First-principles data

- SiGe:Zn (F-43m, N_Zn = 3.7×10²⁰ cm⁻³, 1.56% of Si sites), atomically ordered alloy, neutral dopants on a regular lattice, r2SCAN cell of the dopant-free crystal, SOC off: r²SCAN (remark: not checked against measurements) Fermi energy measured down from the top of the valence band in the dopant-free host with as many holes and a uniform neutralizing background 0.295 eV
- GaAs:Ca (F-43m, N_Ca = 3.4×10²⁰ cm⁻³, 1.56% of Ga sites), without spin-orbit coupling, periodic arrangement of neutral dopant atoms, undoped bulk r2SCAN cell dimensions: LAK on r2SCAN geometries (remark: not checked against measurements) E_VBM − EF 0.102 eV, EC − EF 1.491 eV
- GaSb:Mg (F-43m, N_Mg = 2.7×10²⁰ cm⁻³, 1.56% of Ga sites), ordered doping with neutral centers, lattice parameters constrained to undoped r2SCAN+rVV10 values, excluding spin-orbit coupling: r²SCAN (remark: not checked against measurements) E_VBM − EF (pristine host, rigid bands, equal hole concentration) 0.163 eV, DOS(EF) of the pristine host under equivalent rigid-band hole doping 2.6e+21 per eV per cm³
- InP (F-43m) with Ca on 1.56% of the In sites (3.1×10²⁰ cm⁻³), periodic array of neutral dopants, at the undoped r2SCAN+rVV10 lattice, no spin-orbit coupling: r²SCAN (remark: not checked against measurements) Fermi energy measured down from the top of the valence band in the dopant-free host with as many holes and a uniform neutralizing background 0.112 eV
- bulk InAs (F-43m) in which Sn substitutes for 6.25% of the As (N_Sn = 1.1×10²¹ cm⁻³), ordered doping with neutral centers, lattice parameters constrained to undoped r2SCAN+rVV10 values, excluding spin-orbit coupling: TASK on r2SCAN geometries (remark: not checked against measurements) E_VBM − EF (pristine host, rigid bands, equal hole concentration) 0.292 eV, DOS(EF) of the pristine host under equivalent rigid-band hole doping 6.1e+21 per eV per cm³
- γ-InSe (R3m) with As on 2% of the Se sites (3.4×10²⁰ cm⁻³), bulk layered crystal, periodic array of neutral dopants, site beside 3 In (in its layer's lower half, along z), at the undoped r2SCAN+rVV10 lattice, site symmetry 3m, no spin-orbit coupling: TASK on r2SCAN+rVV10 geometries (remark: not checked against measurements; another form is close in energy, and other methods may prefer it) Fermi energy measured down from the top of the valence band in the dopant-free host with as many holes and a uniform neutralizing background 0.248 eV
- Si3Ge (P-4m2) with Tl on 3.12% of the Ge sites (3.8×10²⁰ cm⁻³), ordered alloy, periodic array of neutral dopants, at the undoped r2SCAN lattice, no spin-orbit coupling: TASK on r2SCAN geometries (remark: not checked against measurements) E_VBM − EF 0.199 eV, EC − EF 0.801 eV
- V-substituted 2H-WSe2 (P63/mmc, 4.17% of W replaced, N_V = 6.7×10²⁰ cm⁻³), ordered uncharged dopants in a bulk layered crystal, r2SCAN+rVV10-optimized lattice of the undoped material, spin-orbit effects ignored: r2SCAN on r2SCAN+rVV10 geometries (remark: not checked against measurements) E_VBM − EF (pristine host, rigid bands, equal hole concentration) 0.294 eV, DOS(EF) of the pristine host under equivalent rigid-band hole doping 5.3e+21 per eV per cm³
- BAs:Zn (F-43m, N_Zn = 5.7×10²⁰ cm⁻³, 1.56% of B sites), without spin-orbit coupling, periodic arrangement of neutral dopant atoms, undoped bulk r2SCAN cell dimensions: LAK on r2SCAN geometries (remark: not checked against measurements) E_VBM − EF (pristine host, rigid bands, equal hole concentration) 0.249 eV, DOS(EF) of the pristine host under equivalent rigid-band hole doping 3.6e+21 per eV per cm³
- BAs:C (F-43m, N_C = 5.7×10²⁰ cm⁻³, 1.56% of As sites), without spin-orbit coupling, periodic arrangement of neutral dopant atoms, undoped bulk r2SCAN cell dimensions: TASK on r2SCAN geometries (remark: not checked against measurements) E_VBM − EF (pristine host, rigid bands, equal hole concentration) 0.285 eV, DOS(EF) of the pristine host under equivalent rigid-band hole doping 3.1e+21 per eV per cm³
- BP:C (F-43m, N_C = 6.7×10²⁰ cm⁻³, 1.56% of P sites), without spin-orbit coupling, periodic arrangement of neutral dopant atoms, undoped bulk r2SCAN cell dimensions: r²SCAN (remark: not checked against measurements) Fermi energy measured down from the top of the valence band in the dopant-free host with as many holes and a uniform neutralizing background 0.229 eV
- GaSb (F-43m) with Cd on 1.56% of the Ga sites (2.7×10²⁰ cm⁻³), periodic array of neutral dopants, at the undoped r2SCAN+rVV10 lattice, no spin-orbit coupling: TASK on r2SCAN geometries (remark: not checked against measurements) E_VBM − EF (pristine host, rigid bands, equal hole concentration) 0.175 eV, DOS(EF) of the pristine host under equivalent rigid-band hole doping 2.5e+21 per eV per cm³
- GaAlAs2 (P-4m2) with Be on 12.5% of the Ga sites (1.4×10²¹ cm⁻³), ordered alloy, periodic array of neutral dopants, at the undoped r2SCAN lattice, no spin-orbit coupling: HSE06 on r2SCAN geometries (remark: not checked against measurements) Fermi energy measured down from the top of the valence band in the dopant-free host with as many holes and a uniform neutralizing background 0.297 eV
- GaP:Ge (F-43m, N_Ge = 3.9×10²⁰ cm⁻³, 1.56% of P sites), without spin-orbit coupling, periodic arrangement of neutral dopant atoms, undoped bulk r2SCAN cell dimensions: r²SCAN (remark: not checked against measurements) Fermi energy measured down from the top of the valence band in the dopant-free host with as many holes and a uniform neutralizing background 0.137 eV
- InAlP2 (P-4m2) with Zn on 3.12% of the In sites (3.4×10²⁰ cm⁻³), ordered alloy, periodic array of neutral dopants, at the undoped r2SCAN lattice, no spin-orbit coupling: LAK on r2SCAN geometries (remark: not checked against measurements) E_VBM − EF 0.131 eV, EC − EF 2.438 eV
- bulk InAs (F-43m) in which Ca substitutes for 6.25% of the In (N_Ca = 1.1×10²¹ cm⁻³), ordered doping with neutral centers, lattice parameters constrained to undoped r2SCAN+rVV10 values, excluding spin-orbit coupling: r²SCAN (remark: not checked against measurements) E_VBM − EF 0.221 eV, EC − EF 0.603 eV
- AlAs (F-43m) with Mg on 6.25% of the Al sites (1.4×10²¹ cm⁻³), periodic array of neutral dopants, at the undoped r2SCAN lattice, no spin-orbit coupling: LAK on r2SCAN geometries (remark: not checked against measurements) E_VBM − EF 0.190 eV, EC − EF 2.329 eV
- bulk BP (F-43m) in which Si substitutes for 3.12% of the P (N_Si = 1.3×10²¹ cm⁻³), without spin-orbit coupling, periodic arrangement of neutral dopant atoms, undoped bulk r2SCAN cell dimensions: TASK on r2SCAN geometries (remark: not checked against measurements) E_VBM − EF (pristine host, rigid bands, equal hole concentration) 0.405 eV, DOS(EF) of the pristine host under equivalent rigid-band hole doping 5.2e+21 per eV per cm³
- AlAs (F-43m) with Cd on 6.25% of the Al sites (1.4×10²¹ cm⁻³), periodic array of neutral dopants, at the undoped r2SCAN lattice, no spin-orbit coupling: r²SCAN (remark: not checked against measurements) Fermi energy measured down from the top of the valence band in the dopant-free host with as many holes and a uniform neutralizing background 0.227 eV
- magnesium-doped InAlP2 (P-4m2) with [Mg_In] = 1.4×10²¹ cm⁻³ (12.5% of that sublattice), atomically ordered alloy, neutral dopants on a regular lattice, r2SCAN cell of the dopant-free crystal, SOC off: LAK on r2SCAN geometries (remark: not checked against measurements) E_VBM − EF (pristine host, rigid bands, equal hole concentration) 0.282 eV, DOS(EF) of the pristine host under equivalent rigid-band hole doping 9.7e+21 per eV per cm³
- bulk ZnSe (F-43m) in which N substitutes for 6.25% of the Se (N_N = 1.4×10²¹ cm⁻³), without spin-orbit coupling, periodic arrangement of neutral dopant atoms, undoped bulk r2SCAN cell dimensions: r²SCAN (remark: not checked against measurements) E_VBM − EF 0.205 eV, EC − EF 1.807 eV
- N-doped HfS2 (P3̅m1), 2.08% N_S, 6.2×10²⁰ cm⁻³, ordered uncharged dopants in a bulk layered crystal, r2SCAN+rVV10-optimized lattice of the undoped material, spin-orbit effects ignored: r2SCAN on r2SCAN+rVV10 geometries (remark: not checked against measurements) Fermi energy measured down from the top of the valence band in the dopant-free host with as many holes and a uniform neutralizing background 0.124 eV
- AlAs (F-43m) with Zn on 1.56% of the Al sites (3.4×10²⁰ cm⁻³), periodic array of neutral dopants, at the undoped r2SCAN lattice, no spin-orbit coupling: TASK on r2SCAN geometries (remark: not checked against measurements) E_VBM − EF (pristine host, rigid bands, equal hole concentration) 0.091 eV, DOS(EF) of the pristine host under equivalent rigid-band hole doping 5.6e+21 per eV per cm³
- GaSb:Ge (F-43m, N_Ge = 2.7×10²⁰ cm⁻³, 1.56% of Sb sites), ordered doping with neutral centers, lattice parameters constrained to undoped r2SCAN+rVV10 values, excluding spin-orbit coupling: LAK on r2SCAN geometries (remark: not checked against measurements) E_VBM − EF 0.162 eV, EC − EF 0.901 eV
- InSb (F-43m) with Si on 6.25% of the Sb sites (9.0×10²⁰ cm⁻³), periodic array of neutral dopants, at the undoped r2SCAN+rVV10 lattice, no spin-orbit coupling: HSE06 on r2SCAN geometries (remark: not checked against measurements) E_VBM − EF (pristine host, rigid bands, equal hole concentration) 0.313 eV, DOS(EF) of the pristine host under equivalent rigid-band hole doping 4.7e+21 per eV per cm³
- InAlP2 (P-4m2) with Be on 6.25% of the Al sites (6.8×10²⁰ cm⁻³), ordered alloy, periodic array of neutral dopants, at the undoped r2SCAN lattice, no spin-orbit coupling: HSE06 on r2SCAN geometries (remark: not checked against measurements) Fermi energy measured down from the top of the valence band in the dopant-free host with as many holes and a uniform neutralizing background 0.233 eV
- γ-InSe:Zn (R3m) with 3.12% of In replaced by Zn (5.3 × 10^20 cm^-3), 3D bulk layered phase, charge-neutral ordered dopants, site bonded to 3 Se and 1 In, lower half of its layer along z, undoped r2SCAN+rVV10 cell, 3m dopant site, no spin-orbit: TASK on r2SCAN+rVV10 geometries (remark: not checked against measurements; another form is close in energy, and other methods may prefer it) E_VBM − EF (pristine host, rigid bands, equal hole concentration) 0.325 eV, DOS(EF) of the pristine host under equivalent rigid-band hole doping 2.8e+21 per eV per cm³
- GaSb (F-43m) with Ca on 3.12% of the Ga sites (5.5×10²⁰ cm⁻³), periodic array of neutral dopants, at the undoped r2SCAN+rVV10 lattice, site symmetry 3m, no spin-orbit coupling: r²SCAN (remark: not checked against measurements; another form is close in energy, and other methods may prefer it) E_VBM − EF (pristine host, rigid bands, equal hole concentration) 0.254 eV, DOS(EF) of the pristine host under equivalent rigid-band hole doping 3.4e+21 per eV per cm³
- GaAlAs2:Be (P-4m2, [Be] = 3.4×10²⁰ cm⁻³, 3.12% of Al sites), atomically ordered alloy, neutral dopants on a regular lattice, r2SCAN cell of the dopant-free crystal, SOC off: r²SCAN (remark: not checked against measurements) E_VBM − EF (pristine host, rigid bands, equal hole concentration) 0.122 eV, DOS(EF) of the pristine host under equivalent rigid-band hole doping 4.7e+21 per eV per cm³
- InAs:Sn (F-43m, N_Sn = 5.6×10²⁰ cm⁻³, 3.12% of As sites), ordered doping with neutral centers, lattice parameters constrained to undoped r2SCAN+rVV10 values, excluding spin-orbit coupling: TASK on r2SCAN geometries (remark: not checked against measurements) E_VBM − EF 0.146 eV, EC − EF 0.676 eV
- bulk GaP (F-43m) in which Mg substitutes for 6.25% of the Ga (N_Mg = 1.5×10²¹ cm⁻³), without spin-orbit coupling, periodic arrangement of neutral dopant atoms, undoped bulk r2SCAN cell dimensions: r²SCAN (remark: not checked against measurements) E_VBM − EF (pristine host, rigid bands, equal hole concentration) 0.335 eV, DOS(EF) of the pristine host under equivalent rigid-band hole doping 7.3e+21 per eV per cm³
- silicon-doped GaAlAs2 (P-4m2) with [Si_As] = 1.4×10²¹ cm⁻³ (6.25% of that sublattice), atomically ordered alloy, neutral dopants on a regular lattice, r2SCAN cell of the dopant-free crystal, SOC off: HSE06 on r2SCAN geometries (remark: not checked against measurements) Fermi energy measured down from the top of the valence band in the dopant-free host with as many holes and a uniform neutralizing background 0.297 eV